Simulation summary

nitrogen vacancy near the a-Al2O3/a-Si3N4 interface, 4.1 Å into the amorphous Si3N4 from interface 2, at a site bonded to 2 Si by r2SCAN (remark: one site in one model; its rebonding leaves an atom further out short of a bond; the same calculation in HSE06 missed its lab check) → Hubbard U of the defect level, U_eff, with q = +1 as the middle charge state 2.52 eV
bare, unpassivated (-111) surface of the monoclinic polymorph of ZrO2, C atom (bonded to O and Co, and to O of the surface) of intact adsorbed CoCp(CO)2, coverage 0.75 per nm² by r2SCAN on r2SCAN+rVV10 geometries (remark: less sure, as electrons probably drifted into a level that the hole pulls down) → Bader atomic charge q(C) in the core-hole final state, hole charge counted 0.36 e, adsorbate's uptake of Bader electrons in response to core ionisation (overstates the charge transfer) 0.71
Ga2O3 with an amorphous structure, Ga atom (bonded to 4 O; 3.74 Å from the defect) at interstitial H (charge +1; as a hydroxyl; nearest metals Ga at 2.5 Å, Ga at 2.5 Å, Ga at 2.8 Å, Ga at 2.9 Å and Ga at 3.2 Å) by LAK on r2SCAN geometries (remark: such values missed their lab check; a learned potential made the glass; includes a lasting rearrangement of the glass; the sign means little, as η is near 1) → ⁷¹Ga quadrupolar coupling constant C_Q 21.3 MHz
Si(100)-(2×1), with one H on each dimer atom, adsorbed product of the step Si-H* + VOCl3 → Si-VOCl2* + HCl, coverage 0.85 per nm² by r2SCAN on r2SCAN+rVV10 geometries (remark: the product may have lower forms) → vacuum level (VL) shift due to the adsorbate, referenced to the adsorbate-free surface 0.27 eV
gaseous HfF4(OMe2), name: (dimethyl ether)tetrafluorohafnium by G0W0@ωB97X-D3(BJ)//ωB97X-D3(BJ) (remark: not checked against measurements) → IE of occupied level 7, numbered from the top with degenerate levels merged 15.5 eV, IE of occupied level 8, numbered from the top with degenerate levels merged 15.7 eV, IE of occupied level 9, numbered from the top with degenerate levels merged 15.7 eV, IE of occupied level 10, numbered from the top with degenerate levels merged 17.8 eV, IE of occupied level 11, numbered from the top with degenerate levels merged 17.8 eV, IE of occupied level 12, numbered from the top with degenerate levels merged 18.2 eV
amorphous 5:1:6 indium-gallium-zinc oxide, O atom (bonded to 2 In and 2 Zn; 2.92 Å from the defect) at an O vacancy holding one H (charge +1; as H on metal; the missing O was bonded to 3 In and 1 Zn; nearest metals Zn at 2.0 Å, In at 2.3 Å, In at 2.4 Å, In at 2.8 Å and In at 2.8 Å) by HSE06 on r2SCAN geometries (remark: such values missed their lab check; a learned potential made the glass; the sign means little, as η is near 1) → ¹⁷O quadrupole coupling constant (C_Q) 2.40 MHz
polar orthorhombic (Pca21) ZrO2 with Ta on 6.25% of the cation sites and N on 3.12% of the anion sites, stress-free, one quasi-random Zr30Ta2O62N2 cell, uniform polarization reversal through the tetragonal structure by r2SCAN+rVV10 (remark: this method missed its lab check; real films switch at far lower fields) → E_c,int from the path's maximum slope, forward direction 9.3 MV/cm, ideal coercive field from the steepest point of the switching energy profile, backward 11.4 MV/cm
zinc-blende InP (F-43m), Ti on In's site, net spin 0 μB at charge +1 and 1 μB at charge 0 by r2SCAN (remark: this method missed its lab check) → (0/+) charge transition level above the VBM 0.66 eV, (0/+) charge transition level below the CBM 0.37 eV; vs observed: InP (F-43m): defect level below the conduction band = 0.63 eV (for Ti, donor, substitutional, DLTS), defect level below the conduction band = 0.62 eV (for Ti, donor, Ti4+/Ti3+, temperature-dependent Hall effect)
non-polar orthorhombic (Pbcn) HfO2 with N on 3.12% of the anion sites and F on 3.12% of the anion sites, stress-free, Hf32O60N2F2 cell by PBEsol (remark: not checked against measurements) → shortest axis of the pseudocubic unit cell 4.928 Å, intermediate pseudocubic lattice parameter 5.200 Å, max(a_pc, b_pc, c_pc) 5.690 Å
initially unpassivated gold (100) surface with sulfur adsorbed to an areal density of 11.9 atoms/nm², reaction 1/2 S2(g) → S(surface), 1.34 nm² cell by RPBE//r2SCAN+rVV10 (remark: r2SCAN+rVV10 missed its lab check; a rebuilt layer, which a real surface needn't reach) → mean reaction energy between zero coverage and this coverage -0.65 eV, coverage-averaged reaction energy, 8.9 nm⁻² → this coverage -0.83 eV
O-vacancy defect in an a-In-Mg-O film composition of In:Mg = 5:1 (atomic), mean over sites by DD-PBE0 (remark: a learned potential made the glass; not checked against measurements; leaves out sites that trap nothing, so probably too deep for the whole film; some of its traps are shallow in r2SCAN, and may ionise in a larger cell) → (0/2+) charge transition level below the CBM -0.27 eV, (+2/0) charge transition level below the conduction band minimum, after any downhill hop in each charge state -0.44 eV, thermodynamic +2/0 transition level measured down from the CBM, both charges on a single site 0.01 eV
antiferrodistortive SrTiO3, point defect Na_{Sr}, charge -1, atom: Sr with 12 O at 2.65 to 2.88 Å, 3.9 Å from the defect by r2SCAN → net Bader charge on Sr in the ground state 1.63 e, shift in the QTAIM atomic charge of Sr from its value in the defect-free crystal 0.00 e